HfO2 (space group Pca2_1), Si-on-Hf substitution, charge -1, C1 symmetry | HSE06 at r²SCAN's lattice | mean distance from Si to 3 O neighbours (for the defect's Si) 1.688 Å
α-cristobalite SiO2(101) slab with single (Q3) silanols at a coverage of 4.9 nm⁻², N atom (in CH6AlN2; bonded to H, N and Al; accepting an H bond from O) of the adsorbed product of the step O-AlMe2* + N2H4 → O-AlMe(NHNH2)* + CH4 (earlier: AlMe3 monomer binds at O-H and loses Me as CH4), coverage 0.61 per nm² | r²SCAN+rVV10 (remark: the product may have lower forms) | bond length N-H 1.01 Å | bond length N-N 1.45 Å | bond length N-Al 1.88 Å | hydrogen-bond length from H to its acceptor (accepted from O) 1.87 Å | height above the adsorbate-free surface's top heavy atom 1.1 Å
zinc-blende CdTe (space group F-43m), interstitial H next to interstitial H, charge 0, D2d symmetry, local vibrational mode: the 3rd highest of 5, mainly a rattling of the whole H2 molecule | DFT-r2SCAN | share of the mode's kinetic energy (on one of the defect's two H) 0.50 | share of the mode's kinetic energy (on the other of the defect's two H) 0.50 | angle of the motion from a ⟨100⟩ direction (for the other of the defect's two H) 3 degrees
clean anatase TiO2(101), C atom (in C4F6; bonded to F and 2 C; one of 2 alike) of reacted hexafluorobutadiene (rearranged), coverage 0.86 per nm² | HSE06 ΔSCF on r²SCAN+rVV10 geometries (remark: not checked against measurements; other products may be lower) | core-level C 1s binding-energy shift (relative to C bonded to 2 C and F in gaseous C4F6) 0.05 eV
Co2PdTa4Se12 (space group C2/m), r2SCAN structure, axes b < a < c | HSE06 + Boltzmann transport with a constant mean free path (remark: the same calculation in r2SCAN missed its lab check; without dispersion, so weakly bound layers or chains may lie too far apart; its Fermi surface is small, so slight doping could change this greatly; this method found a gap on its coarse mesh, which may be false; may not be converged; so anisotropic that a polycrystal's value can lie far from the mean; numerically unsure, as it hardly conducts in one direction) | ordinary weak-field Hall coefficient at 295 K (negative if electron-like) (averaged over directions) -53.7 ×10⁻¹⁰ m³/C
MoSi2 (space group I4/mmm), stoichiometric crystal | PBEsol + transition-state theory with r²SCAN vibrations (remark: the same calculation in r2SCAN missed its lab check on diffusion in compounds; may not be converged with the cell's size; a lower path may exist) | Arrhenius activation energy at 300 °C of the net-transport (not tracer) diffusivity of Mo (in the basal plane) 6.73 eV | log10 of the net-transport (not tracer) diffusivity of Mo in cm²/s at 100 °C (in the basal plane) -89.8 | log10 of the net-transport (not tracer) diffusivity of Mo in cm²/s at 300 °C (in the basal plane) -58.1 | log10 of the net-transport (not tracer) diffusivity of Mo in cm²/s at 400 °C (in the basal plane) -49.3
reaction Si2H6* → SiH3SiH2* + H* on Ni-terminated δ-Ni2Si(100) (axes b < a < c) precovered with 5.7 Cl per nm², 1.05 nm² cell | rev-vdW-DF2 (remark: the barrier may be too high, as the path starts above the reactants' lowest state; the saddle has no imaginary mode on a rigid slab) | Si-H distance in the transition state (breaking bond) 1.91 Å | net Bader charge on the adsorbate in the transition state 0.21 e | zero-point correction to the forward barrier -0.05 eV
AlNi (space group Pm-3m), Sb-on-Ni substitution | RPBE on r²SCAN geometries (remark: not checked against measurements; may not be converged with the cell's size) | solution energy (against bulk Sb and bulk Ni) 3.87 eV
GaAs, vacancy-Se pair (v_{As}–Se_{As}), net spin 1 μB at charge +1 and 0 μB at charge 0 | DD-r²SCAN (remark: one charge is never the lowest (negative U)) | transition level above valence band (+1/0) 0.40 eV | transition level below conduction band (+1/0) 0.95 eV
non-crystalline In–Ga–Zn oxide with [In]:[Ga]:[Zn] = 2:1:1, O atom (bonded to 2 In and 2 Zn; 2.49 Å from the defect) at an O vacancy with one H 2.6 Å away (charge -1; as H on metal; the missing O was bonded to 2 In and 2 Zn; the metals nearest to the vacant site are Zn at 1.6 Å, In at 1.9 Å, In at 2.1 Å, Zn at 2.5 Å and Zn at 3.5 Å) | LAK on r²SCAN geometries (remark: such values missed their lab check; a learned potential made the glass; metals trap two of the electrons, and in HSE06 such forms are almost never as stable as charge +1) | quadrupole coupling C_Q of ¹⁷O 2.34 MHz
sulfur segregated at the Ru(0001)∥TiN(001) coincidence interface, one solute atom per 1.01 nm², matched at 16:11 surface cells, rotated by 4.3°, TiN strained by 3.1% and -0.2% | RPBE (remark: the same calculation in r2SCAN missed its lab check; an idealized interface, with no sites tried inside the TiN) | Rice-Wang change in the work of separation per solute atom (negative if embrittling) (solute on the TiN fracture surface) -0.43 eV
alpha-Al2O3 (space group R-3c), Cl-C pair (Cl_{O}–C_{Al}), charge +1, spin 1/2, about C1 symmetry, nucleus: O with 1 C at 1.41 Å and 3 Al at 1.90 to 2.17 Å, 1.41 Å from the atom with the most spin | DFT-HSE06 | isotropic ¹⁷O hyperfine coupling a -31.3 MHz | axial ¹⁷O hyperfine coupling b (A∥ = a + 2b) -11.5 MHz | quadrupole coupling eQVzz/h of ¹⁷O -7.88 MHz | field-gradient asymmetry η 0.38 | net spin on the atom (in its Voronoi cell) 0.058 electrons | net s spin on the atom (in its PAW sphere) 0.003 electrons
zinc-blende SiC (3C, F-43m) with 3.12% Cd substitution on the Si sublattice (1.5×10²¹ dopants/cm³), periodic array of neutral dopants, at the undoped r2SCAN lattice, no spin-orbit coupling | DFT-r2SCAN (remark: not checked against measurements; the valence band edge is ill-defined) | calculated mean energy of the lowest minority-spin impurity band in the gap (above the valence band edge) 0.34 eV | calculated bottom of the lowest minority-spin impurity band in the gap (above the valence band edge) 0.16 eV | calculated top of the lowest minority-spin impurity band in the gap (above the valence band edge) 0.81 eV | filling of the lowest minority-spin impurity band in the gap 92 % | share on Cd of the lowest minority-spin impurity band in the gap 20 % | share on Cd's neighbors of the lowest minority-spin impurity band in the gap 42 %
dissociation of adsorbed H2O into OH* and H* on Ru(10-15) bearing 1.2 2,4-dimethylpentadienyl per nm², 1.69 nm² cell, dmpd: 2,4-dimethylpentadienyl | optB88-vdW//rev-vdW-DF2 (remark: the same calculation in rev-vdW-DF2 missed its lab check on clean surfaces' barriers) | activation barrier from the adsorbed reactant 0.62 eV | reverse activation barrier from the separately adsorbed products 1.42 eV
Ge, F-vacancy pair (F_{i}–v_{Ge}), at the measured lattice, charge 0, spin 1/2, about Cs symmetry, nucleus: Ge with 4 Ge at 2.45 Å, 6.15 Å from the atom with the most spin | DD-PBE0 on HSE06 geometries (remark: sensitive to the k-mesh; the isotropic part lacks core polarization) | isotropic ⁷³Ge hyperfine coupling a -9.96 MHz | axial ⁷³Ge hyperfine coupling b (A∥ = a + 2b) -1.27 MHz
Ta36Al24C40 in amorphous form, melt-quenched, atoms at rest | PBEsol + Kubo-Greenwood (remark: the same calculation in r2SCAN missed its lab check on glasses; some light atoms bonded to each other; a learned potential made the glass) | residual resistivity 219 μΩ cm